Calculated properties

Task: estimate the r²SCAN result for a Ga atom (bonded to 4 O; 3.83 Å from the defect) at interstitial H (charge -1; as a hydroxyl; nearest metals Zn at 2.5 Å, Zn at 2.6 Å, In at 2.6 Å, In at 2.8 Å and Ga at 2.9 Å) in amorphous InGaZnO4 (remark: not checked against measurements; a learned potential made the glass; metals trap two of the electrons, and in HSE06 such forms are almost never as stable as charge +1; includes a lasting rearrangement of the glass; without the cell's charged background, about 0.2 eV higher per unit of positive charge; with the core hole its sign may differ).
Answer: initial-state Ga 1s binding-energy shift (relative to its element's mean in the defect-free film) -0.23 eV and initial-state Ga 1s binding-energy shift (relative to the same atom without the defect) -0.23 eV

Task: estimate the r²SCAN result for a Ga atom (bonded to 4 O; to 5 O without the defect; 2.54 Å from the defect) at an O vacancy holding one H (charge +1; as H on metal; the missing O was bonded to 3 Ga; nearest metals Ga at 1.7 Å, Ga at 1.9 Å, Ga at 2.5 Å, Ga at 3.1 Å and Ga at 3.5 Å) in amorphous Ga2O3 (remark: not checked against measurements; a learned potential made the glass; without the cell's charged background, about 0.2 eV higher per unit of positive charge; with the core hole its sign may differ).
Answer: initial-state Ga 1s binding-energy shift (relative to its element's mean in the defect-free film) 0.95 eV and initial-state Ga 1s binding-energy shift (relative to the same atom without the defect) 0.76 eV